Compound & Space group & Case & Method & Remark & Result \\
\hline
zinc-blende carborundum & - & S$_\text{C}$, 1 × 10²⁰ cm⁻³ defects in the +1 charge state, 1 unpaired electron each, excluding scattering by free carriers & HSE06 (partly with r2SCAN force constants) + T-matrix and Boltzmann transport & the same calculation in r2SCAN missed its lab check on dopants that give free carriers; the defect's scattering is probably a little low; leaves out scattering by the defect's spin or reorientation & mode-averaged phonon-defect scattering rate at ν = 2 THz 0.082 ns⁻¹; mode-averaged phonon-defect scattering rate at ν = 3 THz 0.48 ns⁻¹; mode-averaged phonon-defect scattering rate at ν = 4 THz 2.0 ns⁻¹; mode-averaged phonon-defect scattering rate at ν = 6 THz 39 ns⁻¹; mode-averaged phonon-defect scattering rate at ν = 8 THz 150 ns⁻¹; mode-averaged phonon-defect scattering rate at ν = 12 THz 73 ns⁻¹ \\
monoclinic HfO2 & P21/c & interstitial P, charge +3, no free-carrier scattering, 1e20 defects/cm³ & PBEsol (partly with r2SCAN force constants) + T-matrix and Boltzmann transport & the same calculation in r2SCAN missed its lab check on dopants that give free carriers; the defect's scattering is probably a little low; the host's anharmonic force constants fit less well than usual & mode-averaged phonon-defect scattering rate at ν = 1.5 THz 7.3 ns⁻¹; mode-averaged phonon-defect scattering rate at ν = 2 THz 26 ns⁻¹; mode-averaged phonon-defect scattering rate at ν = 3 THz 110 ns⁻¹; mode-averaged phonon-defect scattering rate at ν = 4 THz 140 ns⁻¹; mode-averaged phonon-defect scattering rate at ν = 6 THz 160 ns⁻¹; mode-averaged phonon-defect scattering rate at ν = 8 THz 200 ns⁻¹ \\